Calculated properties

DFT-r2SCAN run on Mn5Sc2S8 in I4/mmm, (310) surface finished: surface energy = 0.6 J/m²
r2SCAN+rVV10 run on triclinic CoO24Sc3W4Y4 in P1, (001) surface plane, no spin finished: surface energy = 1.6 J/m²
DFT-r2SCAN run on Sc3S4 in C2/m, (101) surface finished: surface energy = 0.6 J/m²
DFT-r2SCAN run on Sc5O6 in C2/m, (10-1) surface finished: surface energy = 1.1 J/m²
DFT-r2SCAN run on cubic Ge3Nb12Sn in Fm-3, (331) surface plane finished: surface energy = 2.1 J/m²
r2SCAN+U run on orthorhombic CaMnO3, (012) surface plane finished: surface energy = 1.6 J/m²
DFT-r2SCAN run on monoclinic AuCs12Li5O24Ta6 in Cm, (010) surface plane finished: surface energy = 0.4 J/m²
r2SCAN+D4 run on trigonal GaBCH3F3 in P-3m1, (11-21) surface plane (remark: perhaps lowered by a distortion) finished: surface energy = 0.0 J/m²
DFT-r2SCAN run on orthorhombic AlGaO4Zn in Imma, (001) surface plane finished: surface energy = 1.4 J/m²
r2SCAN+rVV10 run on rhombohedral Ge4MgSn3Te8 in R3m, (01-12) surface plane finished: surface energy = 0.4 J/m²
DFT-r2SCAN run on hexagonal Al3S6Si in P-6, (10-11) surface plane finished: surface energy = 0.4 J/m²
r2SCAN+rVV10 run on orthorhombic Al4AsP3 in Amm2, (113) surface plane (remark: may be polar) finished: surface energy = 1.4 J/m²
DFT-r2SCAN run on triclinic S2Sc2Se2Te3Y2 in P-1, (01-1) surface plane finished: surface energy = 0.3 J/m²
DFT-r2SCAN run on orthorhombic AlBeCrSe4 in Imma, (110) surface plane (remark: may be polar) finished: surface energy = 0.7 J/m²
r2SCAN+rVV10 run on hexagonal BiInPb2 in P-6m2, (10-11) surface plane finished: surface energy = 0.4 J/m²
DFT-r2SCAN run on tetragonal As2Mg4Se3Sn in I-4m2, (101) surface plane (remark: may be polar) finished: surface energy = 0.6 J/m²
DFT-r2SCAN run on monoclinic BaCd2Li2NaSb4Y in P2_1/m, (102) surface plane finished: surface energy = 0.5 J/m²
DFT-r2SCAN run on tetragonal MnN2Ti in I-42d, (102) surface plane finished: surface energy = 2.0 J/m²
DFT-r2SCAN run on Hf2Ta6MoSn3 in Cccm, (110) surface finished: surface energy = 2.1 J/m²
DFT-r2SCAN run on monoclinic O7Si2Zn3 in P2_1, (10-3) surface plane finished: surface energy = 0.8 J/m²
DFT-r2SCAN run on orthorhombic Al3Fe6MnV2 in Immm, (010) surface plane (remark: may be polar) finished: surface energy = 2.7 J/m²
DFT-r2SCAN run on trigonal Bi3O11Rh3 in P-3m1, (10-10) surface plane (remark: perhaps lowered by a distortion) finished: surface energy = 0.9 J/m²
DFT-PBEsol run on rhombohedral Al6Cu3Sr2Zn8 in R-3m, (11-20) surface plane finished: surface energy = 1.1 J/m²
DFT-r2SCAN run on tetragonal CuS2Zn in I-42d, (110) surface plane finished: surface energy = 0.6 J/m²